At the PBE level, Cd substituting for Na in Na2CaOF2 in P4/mmm (1 in 8) shows a cell parameter a of 4.698 Å, a lattice parameter c of 4.679 Å, an average of the 4 shortest interatomic distances from the doping site of 2.377 Å and a relative change in volume per atom of 1.322 %.
According to PBE+D3(BJ), a (100)-oriented NaAg2SbS4 surface in I-42m (film 12.1 angstroms in thickness) has an electron affinity of 4.4 eV.
When CdO (Fm-3m) is measured, the smallest direct gap is 2.22 eV (polycrystal, optical, degenerate n-type, annealed at 800 C, Burstein-shifted, photocurrent spectroscopy). At the PBE level, a (10-10)-oriented wurtzite cadmium oxide surface (film 12.4 angstroms in thickness) shows a theoretical direct band gap of 0.303 eV.
According to PBE+rVV10L, a neutral monovacancy (V_Se) in gray selenium (Se) (pure-element reservoirs, 27-atom supercell) (remark: doubtful: it includes the strain energy of another functional's geometry) has a defect formation enthalpy ΔHf of 1.2 eV.
At the LDA level, neutral carbon on the silicon site (C_Si) (next to 1 C) in CSi3 in P3m1 (36 atoms/cell) shows a D(E) averaged from about 0.4 eV below to about 0.4 eV above EF of 0.206 states/eV per atom.
At the WC level, substitutional indium on the magnesium site (In_Mg) (site 3 of 3) in ordered MgSe0.4Te0.6 in C2/m (substitution level 1/15) (remark: doubtful: it includes the strain energy of another functional's geometry) shows an energy of substitution of 1.7 eV.
At the PBE level, a (110)-oriented gamma titanium aluminide surface (film 6.0 angstroms in thickness) shows a D(E) averaged from about 0.2 eV below to about 0.2 eV above EF of 1.259 states/eV per atom.
At the r2SCAN level, a neutral lithium monovacancy (V_Li) (site 2 of 3) in layered Li2MnO3 (pure-element reservoirs, 36-atom supercell) (remark: doubtful: it includes the strain energy of another functional's geometry) shows a defect formation enthalpy ΔHf of 5.0 eV.